Calculated properties

According to DFT (r2SCAN), CaIn7Sn [Cm] has a ⟨σ_abs⟩/V over the 700–1350 nm band for a small sphere in H₂O of 1.6 μm² per μm³ and a ⟨σ_abs⟩/V over the 400–700 nm band for a small sphere in H₂O of 7.7 μm² per μm³.

At the DFT (r2SCAN) level, Na3SrNiGe [P4/nmm] shows a ⟨σ_abs⟩/V over the 700–1350 nm band for a small sphere in H₂O of 4.8 μm² per μm³ and a ⟨σ_abs⟩/V over the 400–700 nm band for a small sphere in H₂O of 71.1 μm² per μm³.